First-principles data

K3Sr(CO3)(PO4) in P21/m by r2SCAN meta-GGA -> heat of formation -2.42 eV/atom
RbSeF5 in Pnma by r2SCAN meta-GGA -> cell volume per atom 16.9 Å3/atom
Na2Sm2PaS6 in C2/m by r2SCAN+rVV10 -> closest Pa–S contact distance 2.72 Å, closest Sm–S contact distance 2.79 Å, closest Na–S contact distance 2.91 Å
Y2Rh2Cu in C2/c by r2SCAN meta-GGA -> cell volume per atom 19.2 Å3/atom